r2SCAN-D4//ωB97X-D3(BJ) run on gaseous RuH(CO)⁺, triplet, cation of: carbonylhydridoruthenium (remark: the singlet is spin-contaminated, so the true gap is probably about twice this) finished: electronic energy of the singlet relative to the triplet = 0.25 eV
B2GP-PLYP-D3(BJ)//ωB97X-D3(BJ) run on gaseous Zr(MeCp)Me, name: methyl(methylcyclopentadienyl)zirconium (remark: the singlet is spin-contaminated, so the true gap is probably about twice this) finished: electronic energy of the singlet relative to the triplet = 0.13 eV
B2GP-PLYP-D3(BJ)//ωB97X-D3(BJ) run on gaseous IrFCl2, name: dichlorofluoroiridium (remark: the singlet is spin-contaminated, so the true gap is probably about twice this) finished: electronic energy of the singlet relative to the triplet = 0.31 eV
B2GP-PLYP-D3(BJ)//ωB97X-D3(BJ) run on gaseous RhCl(PF3), name: chloro(trifluorophosphine)rhodium (remark: a ground state's spin is unsure) finished: electronic energy of the singlet relative to the triplet = 0.05 eV